DFT results

With r2SCAN, we obtain for Mg₂V₄O₉ (C2/c) a largest atomic moment of 1.19 μB, a magnetisation of 0.47 T and a lead of parallel spins over the best other order of 16 meV per magnetic atom.
With r2SCAN, we obtain for Y₃SnSe₂ (C2/m) a shear modulus of 43 GPa and a Young's modulus of 108 GPa.
Calculations on the ZB GaAs(110) surface with RPBE (remark: on (110), C next to Ga, H to As) yield a barrier to splitting gaseous CH4 in RPBE of 2.131 eV, a transition-state energy for splitting CH4 in RPBE of 2.13 eV and an energy of CH4's fragments side by side in RPBE of 0.67 eV.
Calculations on the CoRu₂B₂(111) surface (P4/mbm) with r2SCAN yield a work function of 5.03 eV.
With r2SCAN, we obtain for Cu₂MgSiTe₄ (I4̄) an electronic permittivity by r2SCAN of 9.70.
Calculations on ZrNi₂Zn₃ (P6/mmm) with r2SCAN yield a formation energy of -0.35 eV per atom.
Calculations on Na₆ZnO₄ (P6₃mc) with r2SCAN yield a bulk modulus of 61 GPa.
With RPBE, we obtain for the Hf₂ZrFe₉(0001) surface (R3̄m) (slab: large) an adsorption energy of C by RPBE of 1.34 eV, an adsorption energy of O by RPBE of -1.68 eV and an adsorption energy of C less that of O by RPBE of 3.02 eV.
With r2SCAN, we obtain for Ag₂In₂GeS₆ (Cc) a binding energy of a hydrogen-like donor of 36.2 meV, an orbital radius of a hydrogen-like donor of 19.7 Å and a static permittivity that screens a point charge of 10.1.
With r2SCAN+rVV10, we obtain for SrIn₂Se₂S₂ (Fddd) a net magnetic moment of 0.00 μB per atom.
With r2SCAN, we obtain for EuMg₂Ag (Cmcm) a largest atomic moment of 6.90 μB, a magnetisation of 0.00 T, a size of the spin polarisation at Fermi level of 0.00 % and a lead of parallel spins over the best other order of -24 meV per magnetic atom.
With r2SCAN, we obtain for Nᵢ in TiNbCu (P4/nmm) a binding energy of one added N atom of 2.81 eV, a volume that one added N atom takes up of 6.8 Å³ and a change of the cell's net moment with one N atom added of 0.00 μB.
Calculations on CuV(PO4)2 (P21/m) with r2SCAN+U+rVV10 yield a density of 3.85 g/cm³ and an energy above competing phases of 33 meV/atom.
With r2SCAN+rVV10, we obtain for AcOCl (P4/nmm) a formation energy of -3.59 eV per atom.
With an optimally tuned hybrid (PBE-based), we obtain for orthorhombic Sr₂Si a tuned share of exact exchange at short range of 11.5 % and a spread of the Wannier function that it's tuned on of 5.25 Å².
Calculations on AgRuTe4 (P2/m) with r2SCAN yield a formation energy of -0.12 eV per atom.
Calculations on the Gd₂₄YGa₇O₄₈(111) surface (Cm) with r2SCAN yield a surface energy of 1.26 J/m².
With PBEsol, we obtain for Y₂Te₅ (Cmcm) a net magnetic moment of 0.00 μB per atom.
With r2SCAN, we obtain for VMnB₃ (Cmcm) a formation energy of -0.53 eV per atom.
With HSE06, we obtain for CuInSnSe₄ (I4̄) a formation energy of -0.50 eV per atom.
Calculations on the C₆Te₂F₁₂(010) surface (P2₁/c) with r2SCAN yield a surface energy of 0.03 J/m².
With r2SCAN, we obtain for Ti₅VFe₄ (P4/mmm) a largest atomic moment of 1.81 μB, a magnetisation of 0.00 T, a size of the spin polarisation at Fermi level of 0.00 % and a lead of parallel spins over the best other order of -182 meV per magnetic atom.
With the study of doping limits (r2SCAN, against HSE06's band edges), we obtain for Tb₃NS₃ (Pnma) a n-type doping limit below the conduction-band bottom of -0.84 eV, a p-type doping limit above the valence-band top of 1.06 eV and a lower doping limit of -0.84 eV.
With r2SCAN+rVV10, we obtain for Ti₃AlB₄ (P6̄m2) a density of 4.17 g/cm³, an energy above competing phases of 14 meV/atom, a cohesive energy of 6.41 eV/atom and a states at Fermi level of 0.28 per eV per atom.